Y2ZnIn (Fm-3m), neutral yttrium-site vacancy (V(Y)), simulation box of 32 atoms by DFT-r2SCAN => density of states within about 0.4 eV of the Fermi level 0.631 states/eV per atom
Pd4Ag5 (C2/m) by DFT-HSE06 => density of states within about 0.4 eV of the Fermi level 0.232 states/eV per atom